First-principles data

Task: estimate the PET-OMat-S (machine-learned potential) result for rhombohedral HfCs4GeCl12 (R-3m).
Answer: Voigt–Reuss–Hill shear modulus 4.34 GPa, Young's modulus (Voigt–Reuss–Hill average) 11.19 GPa, elastic modulus C11 14.69 GPa, elastic modulus C12 5.92 GPa, elastic modulus C13 5.62 GPa and elastic modulus C33 16.24 GPa

Q: What does PBEsol0 give for rhombohedral GaSc3O6 (R3) (+3% biaxial strain in the (11-20) plane)?
A: The calculated minimum direct band gap is 6.768 eV.

Q: What does CHGNet 0.3.0 (machine-learned potential) give for monoclinic BiSbSTe2 (Pm) (+0.75% biaxial strain in the (001) plane) (remark: doubtful: it relaxed to a cell whose proportions differ from the given one's by over 8%)?
A: The ΔE vs. the undeformed cell is 0.219 meV per atom and the average in-plane stress (tensile positive) is 0.132 GPa.

Q: What does SevenNet-0 (machine-learned potential) give for trigonal ordered Ge0.125Si0.875C (P3m1)?
A: The enthalpy of formation is -0.19 eV atom⁻¹.

Task: estimate the PBEsol result for tetragonal Bi2Ag (I4/mmm).
Answer: theoretical density 11.26 g/cm^3, mean distance to the closest neighbouring atom 3.114 Å, a-axis lattice constant 3.339 Å, c-axis lattice parameter 13.90 Å and average distance from the Bi site to its 12 nearest neighbors 3.396 Å

Q: What does HSE06@PBE give for rhombohedral ordered Ga0.5Al0.5N (R3m)?
A: The calculated minimum direct band gap is 1.383 eV.

Task: estimate the rev-vdW-DF2 result for BaSrHf2O6 (P4/mmm) (+2.4% shear strain between [110] and [001]) (remark: doubtful: the result may have an error that comes from the set-up or the analysis).
Answer: average electron effective mass 0.46 m₀

Task: estimate the LDA result for trigonal ReTaSSe3 (P3m1).
Answer: total magnetic moment per atom 0.00 μ_B/atom

Task: estimate the HSE06 result for Zr2TiSiO8 (I-4m2).
Answer: calculated energy band gap 5.23 eV

Task: estimate the PBEsol result for InAl3O6 (R32) (+2% biaxial strain in the (0001) plane).
Answer: calculated minimum direct band gap 3.481 eV

Task: estimate the r2SCAN result for tetragonal CrZnMgO4 (P4322).
Answer: largest local spin magnetic moment μ_spin 2.120 μ_B

Q: What does PBE+U give for monoclinic V3SnIn2O8 (Cc)?
A: The a-axis lattice constant is 6.287 Å, the b lattice parameter is 10.83 Å, the c-axis lattice parameter is 10.64 Å and the angle between the a and c axes of the conventional cell is 90.20 °.

Task: estimate the PW91 result for BiTe (Fm-3m).
Answer: DOS within ~0.2 eV of EF 0.833 states/eV per atom

Task: estimate the PET-MAD-S 1.6 (machine-learned potential) result for antiperovskite InLa3N (Pm-3m) (+2.4% biaxial strain in the (001) plane).
Answer: ΔE vs. the undeformed cell 10.94 meV per atom and average in-plane stress (tensile positive) 2.673 GPa

Q: What does PBE give for tetragonal Ni9PrSi2 (I41/amd)?
A: The V/N is 12.5 Å3/atom.

Q: What does PBE give for tetragonal ordered Ti0.5Zr0.5O2 (P-4m2)?
A: The lowest zone-centre optic mode frequency (negative when imaginary) is -141.9 1/cm, the direction-averaged optical dielectric constant is 6.846, the orientationally averaged refractive index in the long-wavelength limit is 2.616 and the extraordinary minus ordinary refractive index is -0.349.
Experimentally, Ti0.5Zr0.5O2 (Pbcn) has a refractive index of 2.2 (film, at 500 nm).